Simulation summary

compound; space group; functional; energy per atom referenced to the Ima2-ordered phase with 71% unlike pairs [meV per atom]
SnSSe; Pccm, No. 49; r2SCAN+D3(BJ); 0.663